Computed values

* Ni3Mo [Pmmn]: r2SCAN+rVV10 DOS within ~0.2 eV of EF 0.742 states/eV per atom
* Fe3MnTe4 [P-42m]: PBEsol DOS within ~0.2 eV of EF 1.188 states/eV per atom, spin polarization around the Fermi energy 35.11 %, maximum spin magnetic moment on a single atom 3.001 Bohr magnetons
* ZrHf2Se3Te3 [P3m1]: rev-vdW-DF2 DOS within ~0.2 eV of EF 0.255 states/eV per atom
* L11 CuPt, (10-10) plane strained biaxially by -1.6%: r2SCAN DOS within ~0.2 eV of EF 0.399 states/eV per atom, average Fermi velocity 7.775 10⁵ m/s, strain energy per atom 8.355 meV/atom, average of the two in-plane principal stresses (tension taken as positive) -6.132 GPa